First-principles data

Compound  Space group  Theory  Remark  Formation energy [eV per atom]
tetragonal Co₂CaSiP  I4mm  LDA  -  -0.9
orthorhombic InScSb₂Te₆  Imm2  SG4  -  -0.3
Y2CuGa  Fm-3m  r2SCAN  -  -0.5
ZrV2N  P4/nmm  r2SCAN  -  -1.0
MoAu6Al  P4/mmm  r2SCAN  not the ground state  0.1
hexagonal ZnY₂C  P6₃/mmc  PBEsol  -  -0.2
hexagonal Ga₃NiIr₂Ti₃  P6̄2m  PBEsol  -  -0.8
CaAs2  P21/m  LDA  doubtful: it includes the strain energy of another functional's geometry  -0.8
tetragonal ZnCuY₄  P4/mmm  r²SCAN+D3(BJ)+SOC  -  -0.2
TiRhCuGa  F-43m  r2SCAN  -  -0.6
monoclinic Pt₂CdSi₂  C2/m  LDA  doubtful: it includes the strain energy of another functional's geometry  -0.5
tetragonal Ge₃Te  P4/mmm  r²SCAN+rVV10  -  0.3
Ni2NbPO7  Cm  r2SCAN  not the ground state  -2.1
monoclinic Mo₃HfSSe₅Te₂  Pm  r²SCAN+rVV10  -  -0.8
trigonal Sc₂H₂FBr₃  P3m1  r²SCAN+D3(BJ)  -  -1.9
orthorhombic VNbB₂  Amm2  MACE-MPA-0 (machine-learned potential)  -  -0.8
rhombohedral Ga₂Al₄Sb₅As  R3  PBEsol  -  -0.2
orthorhombic Ni₂W  Immm  PBEsol  -  -0.1
orthorhombic Zn₃CdMgO₅  Imm2  PBEsol  -  -1.6
orthorhombic Al₄Zn₂La₂SiGe  Amm2  r²SCAN+SOC  -  -0.5
GaAlP2  I-42d  PBEsol+D3(BJ)  -  -0.4
tetragonal MoRb₂OBr₅  I4mm  HSE06  -  -1.5
trigonal CaBa₂Se₃  P3̄m1  r2SCAN  -  -2.3
monoclinic NbAg₂LiSeS₃  Cm  PBEsol  -  -0.7